DFT results

Crystal	Space group	System	Functional	Remark	Volume [Å³/atom]
In₂Ga₂As₂PSb	P2, no. 3	-	r²SCAN+SOC	-	26.4
ordered In₀.₆Al₀.₄As	R3m, no. 160	P = 1 GPa	HSE06 hybrid DFT	-	25.8
SnPdAg₂	P4/mmm, no. 123	-	mBEEF	-	17.5
TiTaNi2Al4	Pmm2	-2% uniaxial strain along [001]	PET-OMat-S (machine-learned potential)	doubtful: it relaxed to a cell whose proportions differ from the given one's by over 8%	14.6